DFT results

Within r2SCAN+rVV10, a slab model of the orthorhombic Pca21 Hf0.5Zr0.5O2 (001) surface (free-standing, 6 cation layers) (polar axis c, Hf and Zr in alternate planes, with 1 × (O replaced by 2 Cl) on each face per 26 Å² cell, faces named by its polarization as cut) (remark: not checked against measurements; the film left that phase as it relaxed, and what it became depends on the search) is found to have a vacuum level offset ΔE_vac (positive polar face minus negative polar face) of -0.19 eV.

Within PBEsol on r2SCAN+rVV10 geometries, a slab model of the orthorhombic Pca21 ZrO2 (111) surface (free-standing, 2 cation layers) (polar axis c, with 4 × (O replaced by 2 F) on each face per 46 Å² cell, faces named by its polarization as cut) (remark: not checked against measurements; the film left that phase as it relaxed, and what it became depends on the search; the phase may yet survive in DFT) is found to have a vacuum level offset ΔE_vac (positive polar face minus negative polar face) of -0.11 eV.

Within r2SCAN on r2SCAN+rVV10 geometries, a free-standing (101) film of 8 cation layers cut from polar orthorhombic (Pca21) HfO2 (polar axis c, at +1.5% biaxial strain, bare) (remark: not checked against measurements; it may have no barrier to the lower form; only metastable) is found to have a vacuum level offset ΔE_vac (positive polar face minus negative polar face) of -1.62 eV.

Within r2SCAN+rVV10, a free-standing wurtzite (P6_3mc) ZnO(0001) slab with 6 cation layers (2×2 cell, with 3 × (Cl⁻ added on the positive face and H⁺ added on the negative face) per 36 Å² cell) (remark: not checked against measurements; unsure, as the film's gap is nearly or fully closed in r2SCAN+rVV10; sensitive to the arrangement of H) is found to have a vacuum level offset ΔE_vac (positive polar face minus negative polar face) of 5.87 eV.